[LAK on r2SCAN geometries] amorphous In-Ga-Zn-O (In:Ga:Zn = 3:1:2), In atom (bonded to 6 O; to 5 O without the defect; 3.27 Å from the defect) at interstitial H (charge -1; as H on metal; nearest metals Ga at 1.6 Å, Zn at 2.1 Å, In at 3.1 Å, Zn at 3.2 Å and In at 3.3 Å) (remark: such values missed their lab check, which had only other elements; a learned potential made the glass; usually not the lowest form at this charge; includes a lasting rearrangement of the glass): ¹¹⁵In C_Q = -165 MHz
[DFT (r2SCAN)] amorphous In-Ga-O with In:Ga = 3:1, In atom (bonded to 6 O at 2.11 to 2.32 Å), defect-free quenched configuration #3 (remark: such values missed their lab check, which had only other elements; a learned potential made the glass): ¹¹⁵In C_Q = 182 MHz, ηQ = 0.34
[HSE06 on r2SCAN geometries] amorphous In-Ga-Zn-O (In:Ga:Zn = 5:1:3), In atom (bonded to 6 O at 2.08 to 2.54 Å), defect-free quenched configuration #3 (remark: such values missed their lab check, which had only other elements; a learned potential made the glass): ¹¹⁵In C_Q = 283 MHz
[DFT (r2SCAN)] amorphous InGaZnO4 of low density (5.24 g/cm³), In atom (bonded to 5 O; 2.12 Å from the defect) at an O vacancy (charge +2; the missing O was bonded to 2 In and 1 Zn; nearest metals In at 2.0 Å, In at 2.1 Å, Zn at 2.3 Å, Ga at 3.1 Å and Zn at 3.2 Å) (remark: such values missed their lab check, which had only other elements; a learned potential made the glass; includes a lasting rearrangement of the glass): ¹¹⁵In C_Q = 244 MHz, ηQ = 0.15
[DFT (r2SCAN)] amorphous In-Zn-O with In:Zn = 5:1, In atom (bonded to 5 O; 2.03 Å from the defect) at an O vacancy (charge 0; the missing O was bonded to 4 In; nearest metals In at 2.0 Å, In at 2.1 Å, In at 2.3 Å, In at 2.4 Å and In at 3.5 Å) (remark: such values missed their lab check, which had only other elements; a learned potential made the glass; it may ionize in a larger cell): ¹¹⁵In C_Q = 235 MHz, ηQ = 0.19
[DFT (r2SCAN)] amorphous In-Ga-Zn-O (In:Ga:Zn = 4:1:1), In atom (bonded to 5 O; to 6 O without the defect; 2.51 Å from the defect) at an O vacancy (charge +2; the missing O was bonded to 3 In and 1 Ga; nearest metals Ga at 2.1 Å, In at 2.5 Å, In at 2.5 Å, In at 2.6 Å and Zn at 2.8 Å) (remark: such values missed their lab check, which had only other elements; a learned potential made the glass): ¹¹⁵In C_Q = 185 MHz, ηQ = 0.40
[DFT (r2SCAN)] amorphous In₂O₃, In atom (bonded to 5 O; 2.23 Å from the defect) at an O vacancy (charge +2; the missing O was bonded to 4 In; nearest metals In at 2.2 Å, In at 2.4 Å, In at 2.4 Å, In at 2.7 Å and In at 4.0 Å) (remark: such values missed their lab check, which had only other elements; a learned potential made the glass): ¹¹⁵In C_Q = 122 MHz, ηQ = 0.52
[HSE06 on r2SCAN geometries] amorphous In-Ga-Zn-O (In:Ga:Zn = 4:2:3), In atom (bonded to 5 O and 1 H; to 6 O without the defect; 1.97 Å from the defect) at an O vacancy holding one H (charge +1; as H on metal; the missing O was bonded to 2 In and 1 Ga; nearest metals Ga at 1.7 Å, In at 2.2 Å, In at 2.3 Å, Zn at 2.7 Å and Zn at 3.5 Å) (remark: such values missed their lab check, which had only other elements; a learned potential made the glass): ¹¹⁵In C_Q = 166 MHz
[DFT (r2SCAN)] amorphous In-Zn oxide (In:Zn = 2:1), In atom (bonded to 6 O; 3.49 Å from the defect) at an O vacancy holding two H (charge +2; as one H on metal and a hydroxyl; the missing O was bonded to 4 In; nearest metals In at 2.1 Å, In at 2.2 Å, In at 2.7 Å, In at 3.1 Å and In at 3.5 Å) (remark: such values missed their lab check, which had only other elements; a learned potential made the glass): ¹¹⁵In C_Q = -166 MHz, ηQ = 0.84
[LAK on r2SCAN geometries] amorphous In-Ga-Zn-O (In:Ga:Zn = 10:1:1), In atom (bonded to 6 O; to 5 O without the defect; 3.64 Å from the defect) at an O vacancy (charge 0; the missing O was bonded to 3 In; nearest metals In at 1.3 Å, In at 1.9 Å, In at 2.5 Å, In at 3.6 Å and In at 3.6 Å) (remark: such values missed their lab check, which had only other elements; a learned potential made the glass; includes a lasting rearrangement of the glass): ¹¹⁵In C_Q = -269 MHz
[DFT (r2SCAN)] amorphous In-Ga-O with In:Ga = 1:1, In atom (bonded to 6 O at 2.10 to 2.40 Å), defect-free quenched configuration #4 (remark: such values missed their lab check, which had only other elements; a learned potential made the glass): ¹¹⁵In C_Q = 161 MHz, ηQ = 0.69
[LAK on r2SCAN geometries] amorphous In-Ga-Zn-O (In:Ga:Zn = 2:1:1), In atom (bonded to 5 O; to 6 O without the defect; 3.83 Å from the defect) at interstitial H (charge -1; as H on metal; nearest metals In at 1.7 Å, Zn at 2.3 Å, Ga at 3.0 Å, In at 3.4 Å and In at 3.4 Å) (remark: such values missed their lab check, which had only other elements; a learned potential made the glass; usually not the lowest form at this charge): ¹¹⁵In C_Q = 138 MHz
[LAK on r2SCAN geometries] amorphous In-Ga-Zn-O (In:Ga:Zn = 5:1:6), In atom (bonded to 6 O; 3.61 Å from the defect) at an O vacancy (charge +2; the missing O was bonded to 4 In; nearest metals In at 1.8 Å, In at 2.2 Å, In at 2.2 Å, In at 2.8 Å and In at 3.6 Å) (remark: such values missed their lab check, which had only other elements; a learned potential made the glass; includes a lasting rearrangement of the glass): ¹¹⁵In C_Q = 250 MHz
[LAK on r2SCAN geometries] amorphous In-Ga-Zn oxide (In:Ga:Zn = 3:2:1), In atom (bonded to 6 O; to 5 O without the defect; 3.95 Å from the defect) at interstitial H (charge -1; as a hydroxyl; nearest metals Zn at 2.6 Å, Ga at 2.6 Å, In at 2.8 Å, Ga at 2.9 Å and Zn at 3.3 Å) (remark: such values missed their lab check, which had only other elements; a learned potential made the glass; metals trap two of the electrons, and in HSE06 such forms are almost never as stable as charge +1; includes a lasting rearrangement of the glass): ¹¹⁵In C_Q = 222 MHz
[HSE06 on r2SCAN geometries] amorphous In-Ga-Zn-O (In:Ga:Zn = 1:1:4), In atom (bonded to 6 O at 2.11 to 2.42 Å), defect-free quenched configuration #1 (remark: such values missed their lab check, which had only other elements; a learned potential made the glass; the sign means little, as η is near 1): ¹¹⁵In C_Q = -242 MHz
[HSE06 on r2SCAN geometries] amorphous In-Ga-Zn-O (In:Ga:Zn = 3:1:1), In atom (bonded to 5 O; 3.28 Å from the defect) at an O vacancy (charge +2; the missing O was bonded to 3 In; nearest metals In at 2.1 Å, In at 2.2 Å, In at 2.3 Å, In at 3.2 Å and In at 3.3 Å) (remark: such values missed their lab check, which had only other elements; a learned potential made the glass): ¹¹⁵In C_Q = -152 MHz
[LAK on r2SCAN geometries] amorphous In-Ga-Zn-O (In:Ga:Zn = 1:1:2), In atom (bonded to 5 O; 2.46 Å from the defect) at interstitial H (charge -1; as a hydroxyl; nearest metals Zn at 2.3 Å, In at 2.5 Å, In at 2.8 Å, Zn at 2.8 Å and Ga at 3.1 Å) (remark: such values missed their lab check, which had only other elements; a learned potential made the glass; it may ionize in a larger cell; metals trap two of the electrons, and in HSE06 such forms are almost never as stable as charge +1; includes a lasting rearrangement of the glass): ¹¹⁵In C_Q = 266 MHz
[DFT (r2SCAN)] amorphous In-Ga-Zn-O (In:Ga:Zn = 1:3:6), In atom (bonded to 5 O; 3.33 Å from the defect) (the lower in coupling of 2 such) at an O vacancy holding one H (charge -1; as H on metal; the missing O was bonded to 2 In, 1 Ga and 1 Zn; nearest metals In at 2.0 Å, Zn at 2.0 Å, Ga at 2.5 Å, In at 2.6 Å and Zn at 3.1 Å) (remark: such values missed their lab check, which had only other elements; a learned potential made the glass; the structure isn't a minimum in HSE06; metals trap two of the electrons, and in HSE06 such forms are almost never as stable as charge +1; includes a lasting rearrangement of the glass; the sign means little, as η is near 1): ¹¹⁵In C_Q = -209 MHz, ηQ = 0.92
[DFT (r2SCAN)] amorphous In-Zn-O with In:Zn = 1:3, In atom (bonded to 6 O; to 5 O without the defect; 2.68 Å from the defect) at interstitial H (charge -1; as a hydroxyl; nearest metals Zn at 2.3 Å, Zn at 2.4 Å, In at 2.7 Å, Zn at 2.7 Å and Zn at 2.8 Å) (remark: such values missed their lab check, which had only other elements; a learned potential made the glass; it may ionize in a larger cell; metals trap two of the electrons, and in HSE06 such forms are almost never as stable as charge +1): ¹¹⁵In C_Q = -102 MHz, ηQ = 0.80
[DFT (r2SCAN)] amorphous In-Ga-Zn oxide (In:Ga:Zn = 1:2:1), In atom (bonded to 5 O; 2.72 Å from the defect) at an O vacancy (charge +2; the missing O was bonded to 3 In; nearest metals In at 2.3 Å, In at 2.5 Å, In at 2.7 Å, Ga at 3.3 Å and Ga at 3.9 Å) (remark: such values missed their lab check, which had only other elements; a learned potential made the glass): ¹¹⁵In C_Q = -274 MHz, ηQ = 0.18
[LAK on r2SCAN geometries] amorphous In-Ga-O with In:Ga = 1:5, In atom (bonded to 5 O; 2.95 Å from the defect) at an O vacancy holding two H (charge 0; as two H on metals; the missing O was bonded to 3 Ga; nearest metals Ga at 2.0 Å, Ga at 2.0 Å, Ga at 2.5 Å, Ga at 3.2 Å and Ga at 3.6 Å) (remark: such values missed their lab check, which had only other elements; a learned potential made the glass): ¹¹⁵In C_Q = 250 MHz
[LAK on r2SCAN geometries] amorphous In-Ga-Zn-O (In:Ga:Zn = 2:1:3), In atom (bonded to 6 O; 3.60 Å from the defect) at interstitial H (charge -1; as H on metal; nearest metals Zn at 1.6 Å, Zn at 1.9 Å, Zn at 2.8 Å, Zn at 3.0 Å and In at 3.1 Å) (remark: such values missed their lab check, which had only other elements; a learned potential made the glass; the structure isn't a minimum in HSE06; usually not the lowest form at this charge; the sign means little, as η is near 1): ¹¹⁵In C_Q = 301 MHz